Compound  Symmetry  Theory  Remark  Result
SnBaLi2Se4  I-42m  PBE  -  calculated density 4.39 g/cc; energy above the convex hull of competing phases -29 meV atom⁻¹; E_coh 3.53 eV atom⁻¹
CuRb2F4  I4/mmm  r2SCAN  -  E_f -2.53 eV atom⁻¹
PdSi2S5  Amm2  optB86b-vdW  -  E_f -0.58 eV atom⁻¹
2H-AlAuO2  -  HSE06  -  volume 11.1 Å³ per atom
TmAsS  Pnma  HSE06  4f levels left out  calculated band gap 0.00 eV
TaMgLaBaO6  I-4  r2SCAN  -  volume 13.1 Å³ per atom
Lu2TaO6H  Pc  HSE06  -  calculated band gap 5.59 eV
FeMnV2  Fm-3m  r2SCAN  -  volume 13.2 Å³ per atom